compound; symmetry; system; theory; remark; result
silicon; -; Ta in an interstitial position, charge +2, spin 3/2, about Td symmetry, nucleus: Si with 4 Si at 2.35 to 2.36 Å, 4.54 Å from the atom with the most spin, mean of 12 alike; r2SCAN on HSE06 geometries; sensitive to the k-mesh; integrated spin magnetization in the atom's Voronoi volume 0.007 electrons
4H-silicon carbide; P63mc, No. 186; C-site F paired with a vacancy on the Si sublattice, 4H polytype, charge -2, spin 1/2, on the hexagonal site of Si and the quasi-cubic site of C, about C1 symmetry, nucleus: C with 4 Si at 1.88 to 1.92 Å, 2.91 Å from the atom with the most spin; r2SCAN on HSE06 geometries; -; integrated spin magnetization in the atom's Voronoi volume 0.036 electrons
monoclinic hafnium oxide; P21/c, No. 14; O-site P, charge +2, spin 1/2, on the O site with 3 Hf at a mean 2.08 Å, about C1 symmetry, nucleus: P with 1 O at 1.69 Å and 3 Hf at 2.50 to 2.82 Å, part of the defect and with the most spin; HSE06; this charge is never the stable one; "integrated spin magnetization in the atom's Voronoi volume 0.566 electrons; s contribution to the site's PAW-sphere spin magnetisation 0.017 electrons; site-projected net spin of p character (PAW sphere) 0.328 electrons; d-orbital spin population in the atom's PAW sphere 0.014 electrons"